First-principles data

HfSnS<sub>3</sub> (Pnma, no. 62) was studied in r2SCAN+rVV10, where its hole effective mass in the heaviest direction equals 1.21 m_0, its splitting between the top two valence bands at the VBM equals 0.42 eV, its smallest splitting between the lowest and next conduction bands near the conduction band minimum equals 0.00 eV, its smallest separation ΔE<sub>min</sub> to the next band for near-edge hole states equals 0.15 eV, its energy of the lowest opposite-spin conduction state above the conduction band minimum equals 0.00 eV and its absolute VBM offset between spin channels equals 0.00 eV.
Ag<sub>2</sub>BaGeSe<sub>4</sub> (I222, no. 23) was studied in r2SCAN, where its hole effective mass in the heaviest direction equals 0.606 m_0 and its splitting between the top two valence bands at the VBM equals 1.64 eV.
Within r2SCAN+rVV10, GaGeSe (P-3m1, no. 164) is found to have a hole effective mass in the heaviest direction of 7.28 m_0, a splitting between the top two valence bands at the VBM of 0.00 eV, a smallest splitting between the lowest and next conduction bands near the conduction band minimum of 1.06 eV, a smallest separation ΔE<sub>min</sub> to the next band for near-edge hole states of 0.00 eV, an energy of the lowest opposite-spin conduction state above the conduction band minimum of 0.00 eV and an absolute VBM offset between spin channels of 0.00 eV.
Within r2SCAN+rVV10, AgCdScI<sub>6</sub> (P312, no. 149) is found to have a hole effective mass in the heaviest direction of 1.31 m_0, a splitting between the top two valence bands at the VBM of 0.51 eV, a smallest splitting between the lowest and next conduction bands near the conduction band minimum of 0.21 eV, a smallest separation ΔE<sub>min</sub> to the next band for near-edge hole states of 0.00 eV, a heaviest directional mass among electrons and holes of 23.47 m_0 and a maximum DOS mass m<sub>d</sub>* of the two carrier types of 5.52 m_0.
Within r2SCAN, LiCrS<sub>2</sub> (P-3m1, no. 164) is found to have a hole effective mass in the heaviest direction of 8.67 m_0, a splitting between the top two valence bands at the VBM of 0.05 eV, a smallest splitting between the lowest and next conduction bands near the conduction band minimum of 0.06 eV and a smallest separation ΔE<sub>min</sub> to the next band for near-edge hole states of 0.01 eV.
Within r2SCAN, BiAuO<sub>2</sub> (Cmcm, no. 63) is found to have a hole effective mass in the heaviest direction of 2.25 m_0, a splitting between the top two valence bands at the VBM of 0.08 eV, a smallest splitting between the lowest and next conduction bands near the conduction band minimum of 0.84 eV, a smallest separation ΔE<sub>min</sub> to the next band for near-edge hole states of 0.00 eV, an energy of the lowest opposite-spin conduction state above the conduction band minimum of 0.00 eV and an absolute VBM offset between spin channels of 0.00 eV.
Within r2SCAN+rVV10, SnGeS2 (Pmc21) is found to have a hole effective mass in the heaviest direction of 1.04 m_0, a splitting between the top two valence bands at the VBM of 0.40 eV, a smallest splitting between the lowest and next conduction bands near the conduction band minimum of 0.30 eV, a smallest separation ΔE<sub>min</sub> to the next band for near-edge hole states of 0.25 eV, an energy of the lowest opposite-spin conduction state above the conduction band minimum of 0.00 eV and an absolute VBM offset between spin channels of 0.00 eV.
Within r2SCAN, Pb<sub>2</sub>SnGeS<sub>4</sub> (Cm, no. 8) is found to have a hole effective mass in the heaviest direction of 3.85 m_0, a splitting between the top two valence bands at the VBM of 0.59 eV, a smallest splitting between the lowest and next conduction bands near the conduction band minimum of 1.62 eV, a smallest separation ΔE<sub>min</sub> to the next band for near-edge hole states of 0.31 eV and a heaviest directional mass among electrons and holes of 3.85 m_0.
KLaSiS<sub>4</sub> (P2<sub>1</sub>, no. 4) was studied in r2SCAN+rVV10 (remark: or more), where its hole effective mass in the heaviest direction equals 50 m_0.
K<sub>3</sub>Cu<sub>3</sub>P<sub>2</sub> (R-3m, no. 166) was studied in r2SCAN, where its hole effective mass in the heaviest direction equals 3.89 m_0, its hole density-of-states effective mass equals 2.49 m_0, its splitting between the top two valence bands at the VBM equals 0.00 eV and its smallest separation ΔE<sub>min</sub> to the next band for near-edge hole states equals 0.00 eV.
Within a calculation of effective masses (r2SCAN on HSE06+D3's structure, without spin-orbit coupling), SrCdSbBr (P-3m1) is found to have a hole effective mass in the heaviest direction of 46.67 m_0, a splitting between the top two valence bands at the VBM of 0.00 eV, a smallest splitting between the lowest and next conduction bands near the conduction band minimum of 0.90 eV and a smallest separation ΔE<sub>min</sub> to the next band for near-edge hole states of 0.00 eV.
Within r2SCAN+rVV10, K2PdI2Br4 (C2/m) is found to have a hole effective mass in the heaviest direction of 6.088 m_0, a splitting between the top two valence bands at the VBM of 0.46 eV, a heaviest directional mass among electrons and holes of 6.09 m_0 and a maximum DOS mass m<sub>d</sub>* of the two carrier types of 2.62 m_0.
Ga2Se3 (R3m) was studied in r2SCAN+rVV10, where its hole effective mass in the heaviest direction equals 8.74 m_0, its splitting between the top two valence bands at the VBM equals 0.51 eV, its smallest splitting between the lowest and next conduction bands near the conduction band minimum equals 0.85 eV, its smallest separation ΔE<sub>min</sub> to the next band for near-edge hole states equals 0.21 eV and its average in-plane hole effective mass equals 0.43 m_0.
Rb2HfBr6 (P-3m1) was studied in r2SCAN+rVV10, where its hole effective mass in the heaviest direction equals 2.23 m_0, its splitting between the top two valence bands at the VBM equals 0.25 eV, its smallest splitting between the lowest and next conduction bands near the conduction band minimum equals 0.00 eV, its smallest separation ΔE<sub>min</sub> to the next band for near-edge hole states equals 0.00 eV, its heavier-carrier mean m* equals 2.40 m_0 and its ⟨m*⟩(heavier carrier)/⟨m*⟩(lighter carrier) equals 1.19.
NaZnAs (Pnma, no. 62) was studied in r2SCAN+rVV10, where its hole effective mass in the heaviest direction equals 0.91 m_0, its splitting between the top two valence bands at the VBM equals 0.03 eV, its smallest splitting between the lowest and next conduction bands near the conduction band minimum equals 0.15 eV, its smallest separation ΔE<sub>min</sub> to the next band for near-edge hole states equals 0.00 eV and its heavier-carrier mean m* equals 0.71 m_0.
TiGeO3 (R-3) was studied in r2SCAN+rVV10, where its hole effective mass in the heaviest direction equals 0.90 m_0, its splitting between the top two valence bands at the VBM equals 2.43 eV, its smallest splitting between the lowest and next conduction bands near the conduction band minimum equals 0.11 eV, its smallest separation ΔE<sub>min</sub> to the next band for near-edge hole states equals 2.07 eV and its average in-plane hole effective mass equals 0.54 m_0.